PET-OMat-S (machine-learned potential) run on Y3AuAl3Si2 (P31m), neutral Si vacancy, 27-atom cell, from the pure elements finished: formation enthalpy = 2.07 eV
r2SCAN+D3(BJ) run on Y3Sc2InN6 (C2/m, no. 12), (100) slab, d_slab = 15.0 Å finished: calculated band-gap energy = 0.57 eV
DFT-PBEsol run on Mg5Hf3 (P4/mmm, no. 123), (110) slab, d_slab = 8.8 Å finished: E_surf = 1.25 J m-2
DFT (LDA) run on Mg3Au2Zn2 (Cmmm, no. 65) (remark: doubtful: it includes the strain energy of another functional's geometry) finished: ΔH_f = -0.36 eV per atom